DFT results

formula	space group	system	method	remark	result
beta-silicon nitride	-	substitutional S on the N site (S_N), on the N site with 3 Si neighbours at a mean 1.74 Å, net spin 1 μB at charge -2 and 0 μB at charge -3, in a metastable form at charge -3	DD-r2SCAN	it has rearranged away from the named sites; one charge is never the lowest (negative U)	mass-weighted displacement ΔQ between the charge states (-2/-3) 2.46 amu^½ Å; largest displacement of an atom between the charge states (-2/-3) 0.26 Å
monoclinic HfO2	P21/c	Cr on Hf's site, net spin 3 μB at charge -1 and 4 μB at charge -2	DD-r2SCAN	-	mass-weighted displacement ΔQ between the charge states (-1/-2) 5.92 amu^½ Å; largest displacement of an atom between the charge states (-1/-2) 0.62 Å
4H-silicon carbide	-	native Si interstitial (Si_i), net spin 1 μB at charge +1 and 0 μB at charge 0	r2SCAN	a lower state was found; one charge is never the lowest (negative U)	mass-weighted displacement ΔQ between the charge states (+1/0) 0.89 amu^½ Å; largest displacement of an atom between the charge states (+1/0) 0.07 Å
zinc oxide (ZnO)	-	substitutional Ag on the Zn site (Ag_Zn), net spin 1 μB at charge 0 and 0 μB at charge -1	HISS	-	mass-weighted displacement ΔQ between the charge states (0/-1) 1.82 amu^½ Å; largest displacement of an atom between the charge states (0/-1) 0.19 Å
alpha-quartz SiO2	P3221	interstitial Na, net spin 1 μB at charge 0 and 0 μB at charge -1, in a metastable form at charge 0	HISS	one charge is never the lowest (negative U)	mass-weighted displacement ΔQ between the charge states (0/-1) 8.05 amu^½ Å; largest displacement of an atom between the charge states (0/-1) 0.55 Å
aluminum nitride (AlN)	-	substitutional Si on the N site (Si_N), net spin 1 μB at charge 0 and 0 μB at charge -1	DD-r2SCAN	-	mass-weighted displacement ΔQ between the charge states (0/-1) 1.37 amu^½ Å; largest displacement of an atom between the charge states (0/-1) 0.12 Å
zinc-blende SiGe	-	substitutional Rh on the Si site (Rh_Si), an ordered alloy, net spin 0 μB at charge +1 and 1 μB at charge 0	HISS	the same atoms are lower as another defect	mass-weighted displacement ΔQ between the charge states (+1/0) 2.76 amu^½ Å; largest displacement of an atom between the charge states (+1/0) 0.13 Å
silicon (Si)	-	interstitial Tc atom (Tc_i), net spin 1 μB at charge 0 and 2 μB at charge -1	r2SCAN	-	mass-weighted displacement ΔQ between the charge states (0/-1) 0.39 amu^½ Å; largest displacement of an atom between the charge states (0/-1) 0.02 Å
interstitial H near the SiO2/Si0.75Ge0.25(110) interface, with the Si0.75Ge0.25 strained to Si	-	5.2 Å into the amorphous SiO2 from interface 2, bonded to 1 O at charge +1, bonded to 1 Si at charge -1	HSE06	one site in one model; one charge is only metastable; its depth differs with its charge; this method missed its lab check; includes rebonding	mass-weighted displacement ΔQ between the charge states (+1/0) 4.4 amu^½ Å
monoclinic gallium oxide	-	substitutional Te on the O site (Te_O), on the O site with 3 Ga neighbours at a mean 1.91 Å, net spin 1 μB at charge +5 and 0 μB at charge +4	DD-r2SCAN	it has rearranged away from the named sites; one charge is never the lowest (negative U); the same atoms are lower as another defect; an unsure charge correction	mass-weighted displacement ΔQ between the charge states (+5/+4) 4.97 amu^½ Å; largest displacement of an atom between the charge states (+5/+4) 0.39 Å
monoclinic ZrO2	P21/c	vacancy of Zr, net spin 0 μB at charge 0 and 1 μB at charge -1	HSE06	-	mass-weighted displacement ΔQ between the charge states (0/-1) 5.10 amu^½ Å; largest displacement of an atom between the charge states (0/-1) 0.81 Å
gallium nitride (GaN)	-	substitutional Ag on the Ga site (Ag_Ga), net spin 2 μB at charge 0 and 1 μB at charge -1	HSE06	-	mass-weighted displacement ΔQ between the charge states (0/-1) 1.34 amu^½ Å; largest displacement of an atom between the charge states (0/-1) 0.08 Å
V_O near the interfaces of a Hf0.5Zr0.5O2/SiO2 bilayer on Si(001)	-	4.7 Å into the amorphous Hf0.5Zr0.5O2 from interface 3, the second interface of SiO2 with Hf0.5Zr0.5O2, at a site bonded to 2 Hf + 1 Zr	HSE06	one site in one model; the glass itself may hold the carrier; includes a wider rearrangement of the stack; not converged with the cell's size; a lower structure may be missing; this method missed its lab check; includes rebonding	mass-weighted displacement ΔQ between the charge states (+2/0) 39.0 amu^½ Å
an O vacancy near the interface of SiO2 on Si3N4	-	2.6 Å into the amorphous SiO2 from interface 2, at a site bonded to 2 Si	HSE06	one site in one model; not converged with the cell's size; this method missed its lab check; includes rebonding	mass-weighted displacement ΔQ between the charge states (+2/0) 12.6 amu^½ Å
gallium arsenide (GaAs)	-	Si–vacancy defect pair (Si_Ga–Va_As), net spin 0 μB at charge +2 and 1 μB at charge +1, in a metastable form at charge +2	HISS	one charge is never the lowest (negative U); the pair isn't bound at some charges	mass-weighted displacement ΔQ between the charge states (+2/+1) 12.30 amu^½ Å; largest displacement of an atom between the charge states (+2/+1) 0.90 Å
sapphire (alumina)	-	substitutional P on the Al site (P_Al), net spin 0 μB at charge +2 and 1 μB at charge +1	HISS	one charge is never the lowest (negative U)	mass-weighted displacement ΔQ between the charge states (+2/+1) 3.44 amu^½ Å; largest displacement of an atom between the charge states (+2/+1) 0.37 Å
Si dangling bond (backed by three O) near the interface of SiO2 on Si(001) under 1.5% biaxial compression	-	3.3 Å into the amorphous SiO2 from interface 2	HSE06	one site in one model; one charge is only metastable; this method missed its lab check; includes rebonding	mass-weighted displacement ΔQ between the charge states (0/-1) 9.7 amu^½ Å